Computed values

r²SCAN gives TaCaB4 in #191 a volume of 10.4 Å3/atom.
r²SCAN gives gallium antimonate in #14 a volume of 10.8 Å3/atom.
r2SCAN+U predicts that Co3P4O14 in #14 has a volume of 11.6 Å3/atom.
r2SCAN+D4 gives Bi3Se2S in P-3m1 a volume of 29.6 Å3/atom.
r2SCANh gives Ti6RaO13 in #2 a volume of 11.6 Å3/atom.
r²SCAN predicts that CoSc2P in #38 has a volume of 16.7 Å3/atom.
r²SCAN predicts that Mn2CaP2 in #164 has a volume of 19.4 Å3/atom.
r2SCAN+rVV10 predicts that CdIn4Sb4Se in R3m has a volume of 33.5 Å3/atom.